Simulation summary

| crystal | space group | method | remark | enthalpy of formation [eV per atom] |
|---|---|---|---|---|
| tetragonal Ni₃Pd | I4/mmm, #139 | RPA@PBEsol | doubtful: it includes the strain energy of another functional's geometry | -0.01 |